First-principles data

rev-vdW-DF2 gives an ordered monolayer of the silanetriol C11H24O3Si (O-H* + R-Si(OH)3 → O-Si(OH)2R* + H2O, R = undec-10-enyl) on OH-terminated α-Al2O3(0001) with a bridging OH density of 15.3 nm⁻² (5.11 molecules per nm², 1 per cell) (remark: this kind of calculation missed its lab check; such changes were mostly too negative; the silanes aren't cross-linked) a change in work function after coating, taken as the vacuum-level step with band bending neglected of 1.41 eV.
HSE06 + one-dimensional multiphonon theory gives the N_O defect in anatase titania (net spin 1 μB at charge 0 and 0 μB at charge -1) (remark: one charge is never the lowest (negative U); other routes probably dominate; depends on where the coupling is taken; such values missed their lab check badly, and real capture can be far faster) a direct multiphonon electron capture cross-section at 300 K, charge state 0 of 3e-19 cm², a direct multiphonon electron capture cross-section at 150 K, charge state 0 of 2.7e-19 cm², a direct multiphonon electron capture cross-section at 450 K, charge state 0 of 4e-19 cm², an electron capture coefficient C_n at 300 K by direct multiphonon capture, initial charge state 0 of 3.8e-12 cm³/s and an E_a of the electron capture cross section around 300 K, defect initially in charge state 0 of 0.01 eV.
HSE06 predicts that Al on Ge's site next to N on O's site in rutile GeO2 [P42/mnm] (charge +1, spin 1/2, about C1 symmetry, nucleus: N with 1 O at 1.42 Å, 1 Al at 1.89 Å and 1 Ge at 1.94 Å, part of the defect and with the most spin) (remark: this charge is never the stable one) has a N_p↑ − N_p↓ in the atom's PAW sphere of 0.551 electrons.
PBEsol on HSE06 geometries predicts that the V_Al-Ga_Al complex in aluminum nitride (charge -1, spin 1, about C1 symmetry) has a total aluminum spin population of 0.04 electrons, a total gallium spin population of 0.00 electrons and a total nitrogen spin population of 1.96 electrons.